{"compound": "scheelite-type yttrium vanadate", "system": "(101)-oriented surface, 13.7 Å thick", "method": "DFT-HSE06", "electron affinity χ [eV]": 2.26}
{"compound": "Cd3Hg2STe4", "space_group": "P1", "system": "(010) surface, 6.7 Å film", "method": "vdW-DF2", "electron affinity χ [eV]": 4.51}
{"compound": "CsIBr2", "space_group": "R-3m", "system": "(11-20) surface, 9.6 Å film", "method": "DFT-PBEsol", "electron affinity χ [eV]": 4.03}
{"compound": "potassium fluoride", "space_group": "Pm-3m", "system": "(110)-oriented surface, 11.2 Å thick", "method": "DFT (LDA)", "electron affinity χ [eV]": 0.93}
{"compound": "K3BAs2", "space_group": "C2/c", "system": "(110)-oriented surface, 6.3 Å thick", "method": "HISS", "electron affinity χ [eV]": 1.51}
{"compound": "LiBaInCl6", "space_group": "P312", "system": "(11-20) surface, 13.1 Å film", "method": "r2SCAN+SOC", "electron affinity χ [eV]": 3.91}
{"compound": "wolframite-type GaTaO4", "space_group": "P2/c", "system": "(010) surface, 16.7 Å film", "method": "DFT-HSE06", "electron affinity χ [eV]": 3.70}
{"compound": "Ga5PAs4", "space_group": "I-4m2", "system": "(100) surface, 7.9 Å film", "method": "r2SCAN+D3(BJ)", "electron affinity χ [eV]": 3.97}
{"compound": "Zn5STe4", "space_group": "Imm2", "system": "(100) surface, 8.4 Å film", "method": "vdW-DF2", "electron affinity χ [eV]": 4.01}
{"compound": "Cd4ZnS4Se", "space_group": "R3m", "system": "(11-20)-oriented surface, 6.1 Å thick", "method": "DFT-HSE06", "electron affinity χ [eV]": 3.70}
{"compound": "KScSeTe", "space_group": "R3m", "system": "(11-20)-oriented surface, 6.1 Å thick", "method": "AM05", "electron affinity χ [eV]": 3.00}
{"compound": "PtBiS", "space_group": "P213", "system": "(001) surface, 6.3 Å film", "method": "DFT (LDA)", "electron affinity χ [eV]": 4.53}
{"compound": "CsCdTlCl6", "space_group": "P312", "system": "(11-20) surface, 10.2 Å film", "method": "DFT-r2SCAN", "electron affinity χ [eV]": 5.17}
{"compound": "Bi2Sb4SeTe8", "system": "ultrathin sheet", "method": "r2SCAN+D3(BJ)-ATM", "remark": "doubtful", "electron affinity χ [eV]": 4.28}
{"compound": "CsZnInP2", "space_group": "C2/m", "system": "(010) surface, 6.2 Å film", "method": "DFT (LDA)", "electron affinity χ [eV]": 3.67}
{"compound": "K3OBr", "space_group": "P4/mbm", "system": "(100)-oriented surface, 14.5 Å thick", "method": "DFT (LDA)", "electron affinity χ [eV]": 1.31}